Calculated properties

Compound  Symmetry  System  Theory  Remark  Result
InP (indium phosphide)  F4̄3m, no. 216  Ga_In at the ISF on the (111) plane, charge state 0, relative to its bulk site  r2SCAN (VASP)  not checked against measurements  relative energy of the site with local hexagonal stacking 0.4 Å from the fault midplane on the cation-face side 0.021 eV; relative energy of the site in a hexagonally stacked layer 3.0 Å from the fault centre towards the anion-terminated face 0.021 eV; site energy at 3.9 Å from the fault center toward the cation face (cubic stacking) 0.001 eV; site energy at 10.7 Å from the fault center toward the cation face (cubic stacking) 0.000 eV
α-cristobalite SiO2(101) with 4.9 single silanols per nm²  -  band of the symmetric C-H stretch of CH3 bonded to N (2 modes per cell) at the reacting site after the step O-Hf(C5H5)(NMe2)2* → O-HfH(C5H5)(NMe2)* + MeN=CH2 (earlier: HfCp(NMe2)3 binds at O-H and loses NMe2 as HNMe2), 1.6 nm² cell  r2SCAN+rVV10  the product may have lower forms  mean bond length ⟨r⟩ of the stretching bonds 1.099 Å; Cartesian spring constant between the bonded atoms along the internuclear axis 28.1 eV/Å²
gaseous MoO2Cl(OtBu)  -  name: (tert-butoxo)chlorodioxomolybdenum  ωB97M-V//ωB97X-D3(BJ)  -  O 2p contribution to the orbital from which the electron is removed in vertical ionisation 62 %; C 2p contribution to the orbital from which the electron is removed in vertical ionisation 25 %; Cl 3p contribution to the orbital from which the electron is removed in vertical ionisation 6 %; H 1s contribution to the orbital from which the electron is removed in vertical ionisation 4 %; root-mean-square radius of the orbital emptied on vertical ionisation 2.0 Å
non-crystalline InGaZnO₄  -  Zn atom (bonded to 5 O; to 6 O without the defect; 3.25 Å from the defect) at interstitial H (charge +1; as a hydroxyl; nearest metals Ga at 2.4 Å, In at 2.6 Å, Ga at 2.8 Å, Ga at 2.9 Å and Zn at 3.0 Å)  r²SCAN  such values missed their lab check; a learned potential made the glass; includes a lasting rearrangement of the glass  QCC C_Q for Zn-67 19.8 MHz; EFG tensor asymmetry 0.08
sixth transition state in the aqueous cleavage of the Si-N bond of Si(NH2)3-NHSi(OH)3 (a cluster model of silicon nitride) by water (helped by H3PO4)  -  3 further explicit waters, etchant at 1 mol/L, associative path; at this point: Si-O breaks  B3LYP-D4/C-PCM  -  Si–N distance to the leaving group 1.743 Å; absolute value of the imaginary frequency 99 1/cm
gas-phase dissociative electron attachment e⁻ + Te(vinyl)Cl → TeCl + C2H3⁻  -  -  PBE0-D3(BJ)//ωB97X-D3(BJ)  not checked against measurements  thermochemical reaction threshold ΔE(0 K) 2.08 eV
reaction Ru(dmbd)(CO)3(g) + 5/4 CH3CH2OH(g) → Ru(s) + 5/4 dmbd(g) + 5/4 CH3CHO(g) + 3/2 CO2(g)  -  dmbd: 2,3-dimethylbutadiene  rev-vdW-DF2  this method missed its lab check, putting depositions too far uphill  ΔE_elec of reaction 0.13 eV; reaction free energy ΔG(T = 200 °C, p_i = 1 bar for each gas) -1.10 eV; reaction free energy ΔG(T = 300 °C, p_i = 1 bar for each gas) -1.33 eV; reaction free energy ΔG(T = 400 °C, p_i = 1 bar for each gas) -1.56 eV
the reaction (EtCp)* → cyclo[C(CHCH3)CHCHCHCH]* + H* on Ru/Si-terminated CsCl-type RuSi(110)  -  -  optB88-vdW//rev-vdW-DF2  not checked against measurements  Δ_rE for separately adsorbed species 0.29 eV
non-crystalline Ga-Zn oxide of metal composition Ga:Zn = 1:1  -  Ga atom (bonded to 4 O; 3.74 Å from the defect) at interstitial H (charge -1; as a hydroxyl; nearest metals Zn at 2.3 Å, Ga at 2.3 Å, Ga at 2.5 Å, Ga at 3.2 Å and Zn at 3.3 Å)  HSE06 on r2SCAN geometries  such values missed their lab check; a learned potential made the glass; it may ionize in a larger cell; metals trap two of the electrons, and in HSE06 such forms are almost never as stable as charge +1; includes a lasting rearrangement of the glass  nuclear quadrupole coupling constant C_Q of ⁷¹Ga 21.8 MHz
amorphous In-Zn oxide (In:Zn = 1:5)  -  Zn atom (bonded to 4 O; 2.98 Å from the defect) at interstitial H (charge +1; as a hydroxyl; nearest metals Zn at 2.5 Å, Zn at 2.5 Å, Zn at 2.6 Å, Zn at 2.7 Å and Zn at 2.8 Å)  LAK on r2SCAN geometries  such values missed their lab check; a learned potential made the glass; includes a lasting rearrangement of the glass  QCC C_Q for Zn-67 14.2 MHz
amorphous InGaZnO_x (In/Ga/Zn molar ratio 1/4/1)  -  O atom (neighbours Ga at 1.83 Å (which has 4 O), Ga at 1.86 Å (3 O), In at 2.21 Å (6 O); 2.3 Å from the defect) at an O vacancy (charge 0; the missing O was bonded to 3 Ga; nearest metals Ga at 1.6 Å, Ga at 1.7 Å, Ga at 2.4 Å, Ga at 2.8 Å and Ga at 3.2 Å)  HSE06 ΔSCF on r2SCAN geometries  not checked against measurements; a learned potential made the glass  E_B(O 1s) − ⟨E_B(O 1s, defect-free film)⟩ 0.00 eV
single-layer WSe₂ stacked on polar single-layer Ga₂Se₃ with the α-In₂Se₃ structure  -  2×2 WSe₂ on the octahedral side of a √3×√3 polar layer strained to match, 30° twist, P away from WSe₂  r2SCAN+rVV10  not checked against measurements  valence band maximum relative to the vacuum above (at K in the supercell's folded zone) -5.352 eV; share of the VBM partial charge density in layer 1 from the bottom 0.00 %; share of the VBM partial charge density in layer 2 from the bottom 100 %; conduction band edge E_c at the supercell Γ point with respect to the vacuum above the slab -4.914 eV; layer 1 contribution to the CBM (layers counted from the bottom) 93 %; layer 2 contribution to the CBM (layers counted from the bottom) 7 %
180° domain boundary on (213̄0) in wurtzite Al₀.₇₅₀Sc₀.₂₅₀N  -  IDB* model, kink interval 2½ cells, step mechanism: kink motion, random configurations: 1, sites: 216  PBEsol on r2SCAN+rVV10 geometries  not checked against measurements  domain wall energy 220 mJ/m²
single Hf atom on bicrystalline freestanding monolayer h-BN, 21.8° tilt boundary, 5-7 ring structure with B-B bonds  -  binding site reached from above, in-plane periodic sheet, 96 atoms per cell excluding the adatom  HSE06+rVV10 on r2SCAN+rVV10 geometries  the cell has a second, opposite boundary  ε_HOMO relative to E_vac on the atom's side -4.00 eV; E_LUMO vs. vacuum level on the side with the atom -2.65 eV
the gas-phase dissociative ionization e⁻ + SnMe3F → SnMe3 + F⁺ + 2 e⁻  -  -  ωB97M-V//ωB97X-D3(BJ)  not checked against measurements  thermochemical reaction threshold ΔE(0 K) 22.77 eV
CoSi₂ (cobalt disilicide)  Fm3̄m, no. 225  suspended 0.46 nm diameter [110]-oriented nanowire, 5-atom Co₂Si₃ repeat unit, axial transport at 300 K  RPBE on rescaled r2SCAN geometries  not checked against measurements; functionals differ widely on its moments  ballistic conductance G_b with E_F shifted by -0.2 eV 3.75 G₀; ballistic conductance G_b with E_F shifted by -0.1 eV 3.54 G₀; ballistic conductance G_b with E_F shifted by +0.1 eV 2.00 G₀; ballistic conductance G_b with E_F shifted by +0.2 eV 2.52 G₀
alpha-aluminum oxide  R3̄c, no. 167  C(Al)-Oᵢ pair, charge +2, spin 1/2, about C1 symmetry, nucleus: Al with 6 O at 1.79 to 2.10 Å, 1.93 Å from the atom with the most spin  PBEsol on HSE06 geometries  the isotropic part lacks core polarization  isotropic hyperfine parameter a for ²⁷Al -12.7 MHz; ²⁷Al dipolar hyperfine coupling b (A_∥ = a_iso + 2b) 0.73 MHz
Sb on S's site in free-standing monolayer 2H-MoS2  -  -  r2SCAN+rVV10  such values missed their lab check  (+/0) donor level above the valence band -0.17 eV; (+/0) donor level below the conduction band 1.94 eV; position of the +1/0 defect transition level relative to E_vac -6.33 eV; (0/−) acceptor level above the valence band 0.74 eV; (0/−) acceptor level below the conduction band 1.03 eV; position of the 0/-1 defect transition level relative to E_vac -5.42 eV
gaseous Ru(NH3)  -  name: ammineruthenium  binary-encounter-Bethe (BEB) theory on Hartree-Fock orbitals with an ωB97M-V threshold  not checked against measurements; Hartree-Fock's electronic state may differ from DFT's; a ground state's spin is unsure  peak electron-impact total ionization cross section (TICS) 10.1 Å²; electron ionization (EI) cross-section peak energy 62 eV
gas-phase reaction SiCl3OCH(CH3)2 → SiCl3OCHCH3 + CH3  -  -  ωB97M(2)//PBE0-D3(BJ)  not checked against measurements  reaction enthalpy Δ_rH at T = 298 K 380.4 kJ/mol
diamond cubic Si  Fd-3m  Mn on Si's site, net spin 2 μB at charge +1 and 3 μB at charge 0  r²SCAN  may be a broken-symmetry spin state; other motions may carry the capture; such barriers missed their lab check, and real ones can be far lower  activation barrier for capture of an electron at charge +1, Marcus model 1.32 eV
amorphous InGaZnO_x (In/Ga/Zn molar ratio 1/3/6)  -  Zn atom (bonded to 4 O; 3.96 Å from the defect) at interstitial H (charge +1; as a hydroxyl; nearest metals Zn at 2.5 Å, In at 2.5 Å, Zn at 2.8 Å, In at 2.8 Å and Zn at 2.8 Å)  r²SCAN  not checked against measurements; a learned potential made the glass; without the cell's charged background, about 0.2 eV higher per unit of positive charge; with the core hole its sign may differ  Zn 1s XPS binding energy shift (initial-state approximation) referenced to the mean of all Zn sites in the defect-free film 0.20 eV; Zn 1s binding energy shift without final-state effects, relative to the same atom in the absence of the defect 0.20 eV
gas-phase ion-pair formation e⁻ + Mo(NCMe) → Mo⁻ + MeCN⁺ + e⁻  -  NCMe: acetonitrile  r2SCAN-D4//ωB97X-D3(BJ)  not checked against measurements  thermochemical reaction threshold ΔE(0 K) 12.13 eV
gas-phase dissociative electron attachment e⁻ + SiHMeCl2 → SiHCl2 + CH3⁻  -  -  ωB97M-V//ωB97X-D3(BJ)  not checked against measurements  thermochemical reaction threshold ΔE(0 K) 3.96 eV